| Compound | Space group | System | Method | Remark | Formation energy with Fermi level in mid gap [eV] | Most stable charge with Fermi level in mid gap [e] |
|---|---|---|---|---|---|---|
| In3AlAs4 | P-43m, #215 | Mg in an interstitial position (Mg(i)), ordered compound, μ_i set to the pure elements | r2SCAN+rVV10 with HSE06 band edges | a lower state may be missing; not checked against measurements | -0.04 | 2 |